DFT results

Q: What does r2SCAN give for N on O's site in amorphous InGaZnO4 of low density (5.24 g/cm³) (at an O site originally bonded to Ga at 1.83 Å, Zn at 1.98 Å, In at 2.05 Å) (remark: a learned potential made the glass; not checked against measurements, and a related check on crystals missed; a single hole may be bound too weakly; one site in one model; the holes would rather be in the valence band)?
A: The (+/0) thermodynamic transition level below the conduction band edge is 1.69 eV and the (+/0) thermodynamic transition level above the valence band edge is -0.34 eV.

Task: estimate the HISS result for N on O's site in amorphous In-Ga-Zn oxide (In:Ga:Zn = 3:2:1) (at an O site originally bonded to Ga at 1.88 Å, Zn at 2.15 Å, In at 2.17 Å, Ga at 2.25 Å) (remark: a learned potential made the glass; not checked against measurements, and a related check on crystals missed; a single hole may be bound too weakly; one site in one model).
Answer: (+/0) thermodynamic transition level below the conduction band edge 1.84 eV, (0/−) thermodynamic transition level below the conduction band edge 1.42 eV, (+/0) thermodynamic transition level above the valence band edge 1.56 eV and (0/−) thermodynamic transition level above the valence band edge 1.98 eV

Task: estimate the HISS result for the O-site F dopant in amorphous InGaZnO (In/Ga/Zn = 2/2/1) (O site, originally CN = 3 with r(O–In) = 2.04, 2.06, 2.07 Å) (remark: a learned potential made the glass; not checked against measurements; one site in one model).
Answer: (+/−) thermodynamic transition level below the conduction band edge -0.34 eV

Q: What does r2SCAN give for interstitial O in amorphous In-Ga-Zn oxide (In:Ga:Zn = 5:1:6) (at a site where it rests at charge 0 as a peroxide ion, with O bonded to Ga at 1.88 Å, In at 2.37 Å, and O bonded to Zn at 2.01 Å, Zn at 2.12 Å, In at 2.36 Å) (remark: a learned potential made the glass; not checked against measurements, and a related check on crystals missed; the RPA puts such levels lower in energy; one site in one model; includes a lasting rearrangement of the glass)?
A: The (0/2−) thermodynamic transition level below the conduction band edge is 0.76 eV.